DFT results

non-crystalline In-Ga oxide of metal composition In:Ga = 1:1, O atom (bonded to 1 In and 2 Ga at 1.81 to 2.10 Å), defect-free, quenched sample 6 | HSE06 on r2SCAN geometries (remark: such values missed their lab check; a learned potential made the glass) | nuclear quadrupole coupling constant C_Q of ¹⁷O: 5.36 MHz
a-InGaZnO (In:Ga:Zn = 2:3:1), O atom (bonded to 1 In and 2 Ga; to 2 In and 2 Ga without the defect; 2.82 Å from the defect) at an O vacancy holding two H (charge +2; as one H on metal and a hydroxyl; the missing O was bonded to 1 In and 2 Ga; nearest metals Ga at 1.8 Å, In at 2.2 Å, Ga at 2.5 Å, Ga at 3.4 Å and Ga at 3.8 Å) | LAK on r2SCAN geometries (remark: such values missed their lab check; a learned potential made the glass; the sign means little, as η is near 1) | nuclear quadrupole coupling constant C_Q of ¹⁷O: 4.99 MHz
non-crystalline In-Zn oxide of metal composition In:Zn = 1:5, O atom (bonded to 3 In and 1 Zn; 3.00 Å from the defect) at interstitial H (charge -1; as H on metal; nearest metals Zn at 1.7 Å, Zn at 1.7 Å, Zn at 2.1 Å, Zn at 2.6 Å and In at 3.1 Å) | HSE06 on r2SCAN geometries (remark: such values missed their lab check; a learned potential made the glass; usually not the lowest form at this charge; the sign means little, as η is near 1) | nuclear quadrupole coupling constant C_Q of ¹⁷O: -1.93 MHz
non-crystalline Ga-Zn oxide of metal composition Ga:Zn = 1:1, O atom (bonded to 2 Ga and 1 Zn at 1.81 to 1.95 Å) (the higher in coupling of 2 such), defect-free, quenched sample 4 | HSE06 on r2SCAN geometries (remark: such values missed their lab check; a learned potential made the glass) | nuclear quadrupole coupling constant C_Q of ¹⁷O: 5.34 MHz
amorphous InGaZnO4 quenched at 270 K/ps, O atom (bonded to 1 In, 1 Ga and 2 Zn; 3.17 Å from the defect) at interstitial H (charge -1; as a hydroxyl; nearest metals In at 2.4 Å, In at 2.6 Å, Zn at 2.6 Å, Zn at 2.8 Å and Ga at 2.9 Å) | LAK on r2SCAN geometries (remark: such values missed their lab check; a learned potential made the glass; it may ionize in a larger cell; metals trap two of the electrons, and in HSE06 such forms are almost never as stable as charge +1; includes a lasting rearrangement of the glass) | nuclear quadrupole coupling constant C_Q of ¹⁷O: -3.16 MHz
non-crystalline In-Zn oxide of metal composition In:Zn = 5:1, O atom (bonded to 3 In and 1 Zn; 2.83 Å from the defect) at an O vacancy with one H 2.8 Å away (charge -1; as H on metal; the missing O was bonded to 3 In; the metals nearest to the vacant site are In at 1.5 Å, In at 1.9 Å, In at 2.3 Å, In at 2.8 Å and In at 3.4 Å) | HSE06 on r2SCAN geometries (remark: such values missed their lab check; a learned potential made the glass; metals trap two of the electrons, and in HSE06 such forms are almost never as stable as charge +1) | nuclear quadrupole coupling constant C_Q of ¹⁷O: -2.33 MHz
a-InGaZnO (In:Ga:Zn = 10:1:1), O atom (bonded to 3 In and 1 Ga; 2.65 Å from the defect) at an O vacancy holding two H (charge +2; as one H on metal and a hydroxyl; the missing O was bonded to 3 In and 1 Ga; nearest metals Ga at 1.8 Å, In at 2.2 Å, In at 2.5 Å, In at 2.8 Å and In at 3.6 Å) | LAK on r2SCAN geometries (remark: such values missed their lab check; a learned potential made the glass; includes a lasting rearrangement of the glass) | nuclear quadrupole coupling constant C_Q of ¹⁷O: -1.72 MHz
a-InGaZnO (In:Ga:Zn = 1:2:1), O atom (bonded to 3 In at 2.07 to 2.20 Å), defect-free, quenched sample 5 | HSE06 on r2SCAN geometries (remark: such values missed their lab check; a learned potential made the glass) | nuclear quadrupole coupling constant C_Q of ¹⁷O: 4.79 MHz
amorphous In-Ga oxide (In:Ga = 1:5), O atom (bonded to 3 Ga; 2.79 Å from the defect) at interstitial H (charge -1; as a hydroxyl; nearest metals Ga at 2.4 Å, Ga at 2.5 Å, In at 2.6 Å, Ga at 3.0 Å and Ga at 3.1 Å) | HSE06 on r2SCAN geometries (remark: such values missed their lab check; a learned potential made the glass; metals trap two of the electrons, and in HSE06 such forms are almost never as stable as charge +1) | nuclear quadrupole coupling constant C_Q of ¹⁷O: 6.26 MHz
a-InGaZnO (In:Ga:Zn = 3:2:1), O atom (bonded to 2 In, 1 Ga and 1 Zn; 3.38 Å from the defect) at an O vacancy holding one H (charge +1; as H on metal; the missing O was bonded to 2 In, 1 Ga and 1 Zn; nearest metals Ga at 1.8 Å, Zn at 2.1 Å, In at 2.2 Å, In at 2.5 Å and In at 3.4 Å) | LAK on r2SCAN geometries (remark: such values missed their lab check; a learned potential made the glass) | nuclear quadrupole coupling constant C_Q of ¹⁷O: 1.43 MHz
amorphous Ga2O3, O atom (bonded to 3 Ga; 3.17 Å from the defect) at interstitial H (charge +1; as a hydroxyl; nearest metals Ga at 2.4 Å, Ga at 2.4 Å, Ga at 2.8 Å, Ga at 3.0 Å and Ga at 3.3 Å) | HSE06 on r2SCAN geometries (remark: such values missed their lab check; a learned potential made the glass) | nuclear quadrupole coupling constant C_Q of ¹⁷O: 4.49 MHz
a-InGaZnO (In:Ga:Zn = 3:1:1), O atom (bonded to 1 In, 1 Ga and 2 Zn; 3.43 Å from the defect) at interstitial H (charge +1; as a hydroxyl; nearest metals Ga at 2.4 Å, Zn at 2.4 Å, Zn at 2.7 Å, In at 3.0 Å and In at 3.2 Å) | r2SCAN meta-GGA (remark: such values missed their lab check; a learned potential made the glass) | nuclear quadrupole coupling constant C_Q of ¹⁷O: -1.83 MHz | EFG asymmetry parameter η: 0.41
non-crystalline In-Zn oxide of metal composition In:Zn = 1:2, O atom (bonded to 3 In; 3.68 Å from the defect) at interstitial H (charge +1; as a hydroxyl; nearest metals Zn at 2.5 Å, Zn at 2.5 Å, Zn at 2.7 Å, Zn at 2.7 Å and In at 2.8 Å) | LAK on r2SCAN geometries (remark: such values missed their lab check; a learned potential made the glass; the sign means little, as η is near 1) | nuclear quadrupole coupling constant C_Q of ¹⁷O: -5.25 MHz
a-InGaZnO (In:Ga:Zn = 1:1:4), O atom (bonded to 1 In, 1 Ga and 2 Zn at 1.86 to 2.25 Å), defect-free, quenched sample 5 | HSE06 on r2SCAN geometries (remark: such values missed their lab check; a learned potential made the glass; the sign means little, as η is near 1) | nuclear quadrupole coupling constant C_Q of ¹⁷O: 1.65 MHz
non-crystalline In-Zn oxide of metal composition In:Zn = 2:1, O atom (bonded to 2 In and 2 Zn at 1.99 to 2.22 Å), defect-free, quenched sample 4 | HSE06 on r2SCAN geometries (remark: such values missed their lab check; a learned potential made the glass) | nuclear quadrupole coupling constant C_Q of ¹⁷O: 2.25 MHz
non-crystalline In-Ga oxide of metal composition In:Ga = 2:1, O atom (bonded to 1 In and 2 Ga; 2.94 Å from the defect) at interstitial H (charge -1; as H on metal; nearest metals In at 1.8 Å, In at 2.3 Å, Ga at 2.5 Å, In at 3.2 Å and Ga at 3.5 Å) | r2SCAN meta-GGA (remark: such values missed their lab check; a learned potential made the glass; usually not the lowest form at this charge) | nuclear quadrupole coupling constant C_Q of ¹⁷O: 5.22 MHz | EFG asymmetry parameter η: 0.52
non-crystalline Ga-Zn oxide of metal composition Ga:Zn = 2:1, O atom (bonded to 2 Ga and 1 Zn; 3.96 Å from the defect) at interstitial H (charge -1; as a hydroxyl; nearest metals Ga at 2.4 Å, Ga at 2.6 Å, Ga at 2.8 Å, Ga at 2.9 Å and Ga at 3.1 Å) | HSE06 on r2SCAN geometries (remark: such values missed their lab check; a learned potential made the glass; metals trap two of the electrons) | nuclear quadrupole coupling constant C_Q of ¹⁷O: 7.00 MHz
amorphous In-Ga-Zn oxide (In:Ga:Zn = 1:4:1), O atom (neighbours Ga at 1.83 Å (which has 4 O), Ga at 1.92 Å (5 O), In at 2.12 Å (6 O); 3.65 Å from the defect) at an O vacancy (charge 0; the missing O was bonded to 1 In and 2 Ga; nearest metals In at 1.2 Å, Ga at 1.6 Å, Ga at 3.2 Å, Ga at 3.3 Å and Ga at 3.4 Å) | LAK on r2SCAN geometries (remark: such values missed their lab check; a learned potential made the glass; includes a lasting rearrangement of the glass) | nuclear quadrupole coupling constant C_Q of ¹⁷O: 4.35 MHz | EFG asymmetry parameter η: 0.61
a-InGaZnO (In:Ga:Zn = 2:1:3), O atom (bonded to 1 Ga and 3 Zn; 3.59 Å from the defect) at an O vacancy (charge +2; the missing O was bonded to 3 In and 1 Zn; nearest metals In at 2.1 Å, In at 2.4 Å, In at 2.7 Å, Zn at 2.8 Å and Zn at 3.4 Å) | LAK on r2SCAN geometries (remark: such values missed their lab check; a learned potential made the glass; includes a lasting rearrangement of the glass) | nuclear quadrupole coupling constant C_Q of ¹⁷O: -2.57 MHz
non-crystalline In-Zn oxide of metal composition In:Zn = 1:3, O atom (bonded to 1 In and 3 Zn; 2.59 Å from the defect) at an O vacancy with one H 3.4 Å away (charge -1; as H on metal; the missing O was bonded to 3 In and 1 Zn; the metals nearest to the vacant site are In at 1.7 Å, Zn at 2.0 Å, Zn at 2.2 Å, Zn at 2.7 Å and Zn at 3.0 Å) | LAK on r2SCAN geometries (remark: such values missed their lab check; a learned potential made the glass; it may ionize in a larger cell; metals trap two of the electrons, and in HSE06 such forms are almost never as stable as charge +1) | nuclear quadrupole coupling constant C_Q of ¹⁷O: 3.33 MHz
amorphous Ga-Zn oxide (Ga:Zn = 1:2), O atom (bonded to 2 Ga and 1 Zn; 3.06 Å from the defect) (the higher in coupling of 2 such) at interstitial H (charge +1; as a hydroxyl; nearest metals Zn at 2.4 Å, Zn at 2.5 Å, Ga at 2.6 Å, Zn at 2.7 Å and Ga at 3.4 Å) | r2SCAN meta-GGA (remark: such values missed their lab check; a learned potential made the glass; includes a lasting rearrangement of the glass) | nuclear quadrupole coupling constant C_Q of ¹⁷O: 6.31 MHz | EFG asymmetry parameter η: 0.32
a-InGaZnO (In:Ga:Zn = 1:3:6), O atom (bonded to 2 Ga and 1 Zn; 3.56 Å from the defect) at an O vacancy (charge 0; the missing O was bonded to 1 In, 1 Ga and 2 Zn; nearest metals In at 1.6 Å, Ga at 1.9 Å, Zn at 2.1 Å, Zn at 2.1 Å and Zn at 3.5 Å) | HSE06 on r2SCAN geometries (remark: such values missed their lab check; a learned potential made the glass) | nuclear quadrupole coupling constant C_Q of ¹⁷O: 4.35 MHz
a-InGaZnO (In:Ga:Zn = 2:1:1), O atom (bonded to 3 In; 3.10 Å from the defect) at an O vacancy holding one H (charge -1; as H on metal; the missing O was bonded to 2 In and 1 Ga; nearest metals In at 2.0 Å, In at 2.1 Å, Ga at 2.1 Å, Zn at 2.7 Å and Zn at 3.2 Å) | r2SCAN meta-GGA (remark: such values missed their lab check; a learned potential made the glass; it may ionize in a larger cell; metals trap two of the electrons, and in HSE06 such forms are almost never as stable as charge +1) | nuclear quadrupole coupling constant C_Q of ¹⁷O: 5.33 MHz | EFG asymmetry parameter η: 0.05
amorphous In-Ga oxide (In:Ga = 3:1), O atom (bonded to 4 In at 2.13 to 2.64 Å), defect-free, quenched sample 8 | HSE06 on r2SCAN geometries (remark: such values missed their lab check; a learned potential made the glass) | nuclear quadrupole coupling constant C_Q of ¹⁷O: 4.47 MHz
a-InGaZnO (In:Ga:Zn = 1:3:2), O atom (bonded to 3 Ga and 1 Zn at 1.90 to 2.15 Å), defect-free, quenched sample 8 | HSE06 on r2SCAN geometries (remark: such values missed their lab check; a learned potential made the glass) | nuclear quadrupole coupling constant C_Q of ¹⁷O: 2.96 MHz
non-crystalline In-Ga oxide of metal composition In:Ga = 1:2, O atom (bonded to 2 In and 2 Ga; 3.68 Å from the defect) at interstitial H (charge +1; as a hydroxyl; nearest metals Ga at 2.4 Å, In at 2.6 Å, Ga at 3.1 Å, Ga at 3.2 Å and In at 3.2 Å) | r2SCAN meta-GGA (remark: such values missed their lab check; a learned potential made the glass; includes a lasting rearrangement of the glass) | nuclear quadrupole coupling constant C_Q of ¹⁷O: -2.31 MHz | EFG asymmetry parameter η: 0.41
amorphous Ga-Zn oxide (Ga:Zn = 5:1), O atom (bonded to 1 Ga and 2 Zn; 3.26 Å from the defect) at an O vacancy with one H 2.4 Å away (charge -1; as H on metal; the missing O was bonded to 2 Ga and 1 Zn; the metals nearest to the vacant site are Ga at 1.5 Å, Zn at 1.7 Å, Ga at 2.1 Å, Ga at 2.6 Å and Ga at 2.9 Å) | HSE06 on r2SCAN geometries (remark: such values missed their lab check; a learned potential made the glass; metals trap two of the electrons) | nuclear quadrupole coupling constant C_Q of ¹⁷O: 5.21 MHz
amorphous In-Ga-Zn oxide (In:Ga:Zn = 2:1:2), O atom (bonded to 2 In, 1 Ga and 1 Zn at 1.94 to 2.18 Å), defect-free, quenched sample 6 | r2SCAN meta-GGA (remark: such values missed their lab check; a learned potential made the glass) | nuclear quadrupole coupling constant C_Q of ¹⁷O: -1.97 MHz | EFG asymmetry parameter η: 0.38
non-crystalline Ga-Zn oxide of metal composition Ga:Zn = 1:5, O atom (bonded to 4 Zn; 2.23 Å from the defect) at an O vacancy holding two H (charge +2; as one H on metal and a hydroxyl; the missing O was bonded to 4 Zn; nearest metals Zn at 1.9 Å, Zn at 1.9 Å, Zn at 2.3 Å, Zn at 2.9 Å and Zn at 3.1 Å) | r2SCAN meta-GGA (remark: such values missed their lab check; a learned potential made the glass) | nuclear quadrupole coupling constant C_Q of ¹⁷O: -2.62 MHz | EFG asymmetry parameter η: 0.74
non-crystalline In-Zn oxide of metal composition In:Zn = 1:1, O atom (bonded to 1 In and 3 Zn; 2.98 Å from the defect) at an O vacancy (charge 0; the missing O was bonded to 1 In and 2 Zn; nearest metals In at 1.2 Å, Zn at 1.8 Å, Zn at 1.8 Å, In at 3.4 Å and Zn at 3.5 Å) | LAK on r2SCAN geometries (remark: such values missed their lab check; a learned potential made the glass) | nuclear quadrupole coupling constant C_Q of ¹⁷O: -1.03 MHz